DFT results

DFT-r2SCAN predicts that In$_5$AuPd$_6$ (No. 71) has a real dielectric function ε$_1$(633 nm) of -5.3 and an ε″(633 nm) of 4.0.
DFT-r2SCAN predicts that YLa$_4$C$_{10}$ (No. 69) has a real dielectric function ε$_1$(633 nm) of -5.1 and an ε″(633 nm) of 0.88.
DFT-r2SCAN gives Cu$_4$Hf$_3$Ge$_4$ (No. 71) a real dielectric function ε$_1$(633 nm) of 10 and an ε″(633 nm) of 17.
DFT-r2SCAN gives NiScSi$_2$ (No. 63) a real dielectric function ε$_1$(633 nm) of 6.7 and an ε″(633 nm) of 17.